Calculated properties

formula & case & theory & TS O···C distance (bond cleavage) [Å] & imaginary frequency of the transition state (magnitude, rigid slab) [1/cm] & q$_{Bader}$(ads) at the TS [e] & E$_{ZPE}$(TS) − E$_{ZPE}$(IS) [eV] \\
\hline
HCOOH(ads) → CHOH(ads) + O(ads) on Ru(0001) with 0.6 nm⁻² of preadsorbed para-cymene & 1.59 nm² cell, cymene: p-cymene & rev-vdW-DF2 & 1.77 & 291 & -0.69 & -0.03 \\